{"compound": "Ca5Ga2Sn5", "space_group": "C2/m", "system": "119Sn Mössbauer spectrum", "method": "r2SCAN", "mean isomer shift δ with respect to CaSnO3 or SnO2 [mm/s]": 2.11}
{"compound": "FeSn", "space_group": "C2/m", "system": "119Sn Mössbauer spectrum", "method": "r2SCAN", "mean isomer shift δ with respect to CaSnO3 or SnO2 [mm/s]": 1.86}
{"compound": "SrIrSn3", "space_group": "I4mm", "system": "tin-119 Mössbauer spectra", "method": "r2SCAN", "mean isomer shift δ with respect to CaSnO3 or SnO2 [mm/s]": 2.07}
{"compound": "Gd3Au7Sn3", "space_group": "P63/m", "system": "tin-119 Mössbauer spectra", "method": "r2SCAN", "mean isomer shift δ with respect to CaSnO3 or SnO2 [mm/s]": 1.85}
{"compound": "Ni6In2AlSn3", "space_group": "Pmm2", "system": "tin-119 Mössbauer spectra", "method": "r2SCAN", "mean isomer shift δ with respect to CaSnO3 or SnO2 [mm/s]": 1.87}
{"compound": "BiSn4Te3", "space_group": "I4/mmm", "system": "119Sn Mössbauer spectrum", "method": "r2SCAN+rVV10", "mean isomer shift δ with respect to CaSnO3 or SnO2 [mm/s]": 3.21}
{"compound": "Y2Ni4Sn3", "space_group": "Cmce", "system": "tin-119 Mössbauer spectra", "method": "r2SCAN", "mean isomer shift δ with respect to CaSnO3 or SnO2 [mm/s]": 1.61}
{"compound": "Sr3Mg2Sn4", "space_group": "C2/m", "system": "tin-119 Mössbauer spectra", "method": "r2SCAN", "mean isomer shift δ with respect to CaSnO3 or SnO2 [mm/s]": 1.99}